Q: What does r2SCAN+rVV10 give for a substitutional As impurity at the W site in tungstenite (WS2) in P63/mmc, no. 194?
A: The unpaired-spin count for q = 0 is 1, the unpaired-spin count for q = -1 is 0.0 and the local magnetic moment on the As atom in charge state 0, within its PAW sphere is 0.01 μ_B.

Q: What does RPBE on r2SCAN geometries give for the CTB on (111) in Rh in Fm-3m, no. 225 (3% out-of-plane tensile strain, with work against the resulting constant stress counted in the energy) (remark: not checked against measurements)?
A: The fault energy per unit area is 83.1 mJ/m².

Q: What does optB88-vdW//rev-vdW-DF2 give for CH(ads) → C(ads) + H(ads) over Si-terminated Mo5Si3 (110) (remark: not checked against measurements)?
A: The energy of reaction with all species adsorbed separately is 0.63 eV.

Q: What does rev-vdW-DF2 give for the surface reaction MoOCl4(ads) + Si(CH3)3(ads) → MoOCl3(ads) + SiCl(CH3)3(ads) on Mo(110) (remark: this method puts whole depositions too far uphill)?
A: The energy of reaction with all species adsorbed separately is 0.57 eV.

Task: estimate the LAK on r2SCAN geometries result for an O atom (bonded to 2 Ga and 2 Zn; 3.89 Å from the defect) at an O vacancy holding two H (charge +2; as one H on metal and a hydroxyl; the missing O was bonded to 3 Ga; nearest metals Ga at 1.8 Å, Ga at 1.9 Å, Ga at 2.2 Å, Ga at 3.4 Å and Ga at 3.7 Å) in a-GaZnO (Ga:Zn = 5:1) (remark: such values missed their lab check; a learned potential made the glass).
Answer: ¹⁷O quadrupole coupling constant (C_Q) 3.07 MHz

Q: What does transition-state theory on rev-vdW-DF2//r2SCAN+rVV10 give for the reaction [C4H9S]* + HfCp2Cl2 → Cl* + [C4H9S]Hf(C5H5)2Cl (HfCp2Cl2 = dichlorobis(cyclopentadienyl)hafnium) at a full inhibitor layer of butanethiol (bound by BuSH → C4H9S* + ½ H2; 5.7 per nm²), less one molecule per cell, on bare Ru(0001) (1.57 nm² cell, gas at 10 Pa) (remark: not checked against measurements; a higher saddle may lie on the way; from a constrained structure, not a true saddle; with estimated vibrations)?
A: The log10 of the net turnover frequency in s⁻¹ at 150 °C, neglecting competing reactions is -36.5, the log10 of the net turnover frequency in s⁻¹ at 250 °C, neglecting competing reactions is -30.0 and the log10 of the net turnover frequency in s⁻¹ at 350 °C, neglecting competing reactions is -25.5.

Q: What does PBEsol ΔSCF on r2SCAN+rVV10 geometries give for a C atom (bonded to 3 H and C; C-C 1.50 Å) of gaseous acetylacetone (enol) (Hacac) (molecule in isolation)?
A: The C 1s CEBE (vs. vacuum, calibrated to one measured line) is 290.88 eV and the C 1s XPS peak shift in binding energy, referenced to C with 4 bonded H neighbours in CH4 vapour is 0.04 eV.

Task: estimate the HSE06 hybrid DFT result for an isolated O adatom on a freestanding 2H-phase WSe2 monolayer biaxially stretched by 2% (remark: the same atoms are lower as another defect; not checked against measurements).
Answer: neutral-state formation energy with gaseous O2 as the reference phase 0.62 eV

Q: What does DFT (PBEsol) give for the A step (close-packed, with a square microfacet) on the (111) surface of Ir in Fm-3m (unreconstructed, one layer high) (remark: not checked against measurements; not resolved from the numerical error)?
A: The step-step repulsion strength A (energy per length A/w² at step spacing w) is 262 meV Å.

Q: What does transition-state theory on ωB97M-V//r2SCAN+rVV10 give for the reaction OH* + aniline → NHPh* + H2O on Si(100)-(2×1), with one OH and one H on each dimer, and every OH on the same side of the row (1.18 nm² cell, gas at 10 Pa) (remark: r2SCAN+rVV10 missed its lab check on sticking probabilities; with estimated vibrations)?
A: The Arrhenius activation energy at 250 °C, relative to the adsorbed state is 1.48 eV, the decadic logarithm of the rate coefficient in s⁻¹ for reaction out of the adsorbed state at 250 °C is -2.2, the log10 of the backward rate constant (s⁻¹) at 250 °C is 2.1 and the log10 of the reactive uptake coefficient at 250 °C is -13.5.

Task: estimate the ωB97M-V without VV10//ωB97X-D3(BJ) result for gaseous MnCp(OH) (name: (cyclopentadienyl)(hydroxo)manganese) (remark: not checked against measurements).
Answer: α_iso (static, electronic) 12.5 Å^3

Q: What does RPBE on rev-vdW-DF2 geometries give for isolated Pb atom on a suspended pristine 1H-NbS2 monolayer (remark: not checked against measurements)?
A: The ΔE‡ for passage through the sheet, relative to the landing site is 5.86 eV.

Task: estimate the r2SCAN+rVV10 result for the reaction O-H* + Ru(dmbd)(CO)3 → O-Ru(CO)3(dmbd·H)* (Ru(dmbd)(CO)3 = tricarbonyl(2,3-dimethylbutadiene)ruthenium) on methylated amorphous SiO2 (a model of SiOCH), with 2.8 Si-CH3 and 1.4 OH per nm² (1.45 nm² cell) (remark: one patch of a glass that a learned potential made; the slab may have a lower form).
Answer: partial charge of the reacting O atom at the transition state from Bader analysis -1.54 e, partial charge of the reacting H atom at the transition state from Bader analysis 0.25 e, partial charge of the reacting Ru atom at the transition state from Bader analysis 0.96 e and partial charge of the reacting C atom at the transition state from Bader analysis -0.20 e

Task: estimate the PBE0-D3(BJ)//ωB97X-D3(BJ) result for the electron-induced heterolytic cleavage RuH2(PF3)3 → RuH(PF3)3⁺ + H⁻ in the gas phase (remark: not checked against measurements).
Answer: reaction threshold energy from thermochemistry at 0 K 9.65 eV

Q: What does HSE06 hybrid DFT give for a substitutional Si impurity at the N site in wurtzite GaN in P63mc, no. 186 (spin state with total moment 0 μB for defect charge +3 and 1 μB for defect charge +2) (remark: it has rearranged away from the named sites; one charge is never the lowest (negative U); the same atoms are lower as another defect; such values missed their lab check)?
A: The lattice relaxation energy in charge state +3, starting from the relaxed structure of charge state +2 is 0.63 eV, the Huang–Rhys S of the final charge state +3 after a vertical transition at the geometry of charge state +2 is 23, the effective vibrational energy ħΩ of the charge +3 state along the +3/+2 configuration coordinate is 22 meV, the lattice relaxation energy in charge state +2, starting from the relaxed structure of charge state +3 is 0.64 eV, the Huang–Rhys S of the final charge state +2 after a vertical transition at the geometry of charge state +3 is 23 and the effective vibrational energy ħΩ of the charge +2 state along the +3/+2 configuration coordinate is 23 meV.

Q: What does B3LYP-D4/C-PCM give for the first transition state in the aqueous cleavage of the Si-H bond of Si(SiH3)(OH)2-H (a cluster model of silicon) by HF2⁻ (3 further explicit waters, etchant at 1 mol/L, associative path; at this point: Si-F forms)?
A: The d(Si–H) for the bond to the leaving group is 1.477 Å, the absolute value of the imaginary frequency is 69 cm⁻¹, the r(Si–F, forming) is 2.519 Å and the angle between the forming bond and the leaving-group bond is 79 °.

Q: What does HISS give for a substitutional Mo impurity at the Hf site in monoclinic HfO2 (spin state with total moment 2 μB for defect charge 0 and 3 μB for defect charge -1) (remark: the host also self-traps holes; such barriers missed their lab check, and real ones can be far lower)?
A: The Marcus hole-capture barrier, q = -1 is 1.47 eV.

Task: estimate the RPBE//rev-vdW-DF2 result for the surface reaction SiH3SiH2SiH2_ads → SiH3SiH2_ads + SiH2_ads on tetragonal WSi2(112), Si termination (remark: not checked against measurements).
Answer: energy of reaction with all species adsorbed separately -0.47 eV

Q: What does r2SCAN-D4//ωB97X-D3(BJ) give for Cl⁻ production by DEA to gas-phase CoCl(NH2) with Co(NH2) as the neutral fragment (remark: not checked against measurements; an electronic state is unsure)?
A: The reaction threshold energy from thermochemistry at 0 K is 1.01 eV.

Task: estimate the r2SCAN+rVV10 result for SrHfO3 in the hexagonal 4H structure (P31c, stress-free) (remark: not checked against measurements; the 4H hexagonal cell's phonons weren't tested).
Answer: min. lattice const. 5.852 Å, intermediate unit-cell dimension 5.852 Å, largest of the lattice constants a, b and c 9.989 Å, volume per formula unit 74.07 Å^3 and maximum atomic displacement from ideal positions 0.93 Å

Q: What does rev-vdW-DF2//r2SCAN+rVV10 give for the reaction [C4H9S]* + HfCpCl3 → Cl* + [C4H9S]Hf(C5H5)Cl2 (HfCpCl3 = trichloro(cyclopentadienyl)hafnium) at a full inhibitor layer of butanethiol (bound by BuSH → C4H9S* + ½ H2; 6.1 per nm²), less one molecule per cell, on bare Cu(111) (1.48 nm² cell) (remark: not checked against measurements; from a constrained structure, not a true saddle; the top may be a constrained point on the way into the layer)?
A: The transition-state energy relative to the separated reactants is 1.60 eV and the barrier height measured from the adsorbed state is 2.10 eV.

Task: estimate the DFT (PBEsol) result for perovskite-type SrTiO3 in which zirconium replaces 4 of the titanium atoms in 8 formula units (one quasi-random cell, stress-free, space group Cc) (remark: not checked against measurements).
Answer: min. optical phonon freq. at Γ (40 atoms/cell, no NAC) 34 cm⁻¹ and max. optical phonon freq. at Γ (40-atom cell, no NAC) 809 cm⁻¹

Task: estimate the HSE06 ΔSCF on r2SCAN+rVV10 geometries result for an O atom (bonded to H and C; donating an H bond to O) of intact adsorbed hexafluoroacetylacetone (enol) on bare α-Al2O3(0001) (coverage 0.73 per nm²) (remark: its lab check passed, but had no case like this; at best metastable, as a reacted form is lower; a bond of the surface opens).
Answer: O 1s core ionization energy (relative to the vacuum level of the surface with no adsorbate, calibrated using one experimental peak) 538.69 eV and O 1s binding energy shift relative to the substrate peak 3.45 eV

Task: estimate the r2SCAN+rVV10//rev-vdW-DF2 result for the elementary step Al(N(CH3)2)(acac)_ad → Al(acac)_ad + N(CH3)2_ad on the Al/Ir-terminated (110) face of IrAl (acac: acetylacetonate) (remark: the same calculation in rev-vdW-DF2 missed its lab check).
Answer: forward barrier E_a,fwd, referenced to the adsorbed reactant 1.14 eV

Q: What does r2SCAN on r2SCAN+rVV10 geometries give for a free-standing (001) slab of polar orthorhombic (Pca21) Hf0.5Zr0.5O2 with 5 cation layers (bulk P_s along c, interleaved Hf and Zr atomic layers, nothing adsorbed, faces named from the direction of P_s as cut) (remark: not checked against measurements)?
A: The total energy of the corresponding bulk phase relative to the bulk m-phase (P21/c) is 55.3 meV per cation.

Q: What does HSE06 hybrid DFT give for a substitutional Mg impurity at the As site in monoclinic As2Se3 in P21/c, no. 14 (occupying 4e with 3 Se neighbours at an average 2.42 Å) (remark: a charge may not be stable; not checked against measurements)?
A: The highest thermodynamically stable charge state is 3 e.

Task: estimate the r2SCAN+rVV10 result for ZnEt2 adsorbed on bare CoSi2(111), ending in a Si-Co-Si trilayer (coverage 0.91 per nm², reacted: split into ZnC2H5 (on Co and Si) and C2H5 (on Si), 1 Zn-C bond opened).
Answer: total Bader charge of the atoms originally in the adsorbate -0.33 e and ΔWF on adsorption -0.37 eV

Q: What does PBEsol on HSE06 geometries give for a substitutional As impurity at the Zr site in m-ZrO2 (charge -2, spin 1/2, about C1 symmetry, nucleus: Zr with 7 O at 2.06 to 2.28 Å, 3.16 Å from the atom with the most spin) (remark: this charge is never the stable one; the isotropic part lacks core polarization)?
A: The ⁹¹Zr anisotropic hyperfine coupling constant b (A∥ = a + 2b) is 0.79 MHz.

Task: estimate the ωB97M-V/SMD//B3LYP-D4 result for the intermediate in the aqueous cleavage of the Ge-O bond of GeH2(SiH3)-OH (a cluster model of SiGe) by OH⁻ (3 further explicit waters, etchant at 1 mol/L, associative path; at this point: adduct).
Answer: Ge–O(leaving group) Wiberg bond index 0.42, IAO net charge q(Ge) of the central atom 0.65 e and charge of the departing O atom in the intrinsic atomic orbital basis -0.93 e

Q: What does CCSD(T)//PBE0-D3(BJ) give for the gas-phase reaction CrO2(OEt)2 → CrO2(OEt) + OEt (remark: not checked against measurements)?
A: The bond dissociation energy at 298 K (as an enthalpy) is 315.2 kJ mol⁻¹.

Q: What does DD-RSH-CAM give for a substitutional Cd impurity at the Al site in ordered In0.125Al0.875N in Cm, no. 8 (atomically ordered alloy, substitution at the 2a Wyckoff site, 4 neighbouring N atoms, average site–N distance 1.91 Å) (remark: a lower state may be missing; this method missed its lab check on levels)?
A: The FWHM at room temperature of the luminescence from electron capture by a centre of charge 0 is 0.53 eV.

Q: What does r2SCAN meta-GGA give for monoclinic (P21/c) HfO2 with uncompensated vacancies on 4.69% of the O sites (stress-free, Hf32O61 cell) (remark: not checked against measurements)?
A: The min(a_pc, b_pc, c_pc) is 5.107 Å, the intermediate pseudo-cubic cell parameter is 5.180 Å and the max(a_pc, b_pc, c_pc) is 5.272 Å.